First-principles data

Mo1 N1 (Pnma), vacancy-mediated migration of lanthanum, on the Mo site, paired with a V_Mo, axes b < c < a, rich limits from the pure elements or spontaneous vacancy formation, competing phases ignored
functional: DFT (r2SCAN)
remark: this method missed its lab check; the perfect host can distort, which makes this less sure; a structure wasn't relaxed in its final electronic state; diffusion in real samples may be far faster
activation energy for diffusion including vacancy formation in the molybdenum-rich limit: 2.61 eV
activation energy for diffusion including vacancy formation in the nitrogen-rich limit: 1.58 eV